Calculated properties

Crystal  Symmetry  System  Functional  ΔE vs. the undeformed cell [meV per atom]  Uniaxial tensile stress (negative in compression) [GPa]
Mg2Zn3S4Se  R3m  +1.5% uniaxial strain along [11-20]  PET-OMat-S (machine-learned potential)  1.044  1.002
beta-gallia  C2/m, monoclinic  +3% uniaxial deformation along [010], cell otherwise fixed  GFN1-xTB (tight binding)  6.532  6.048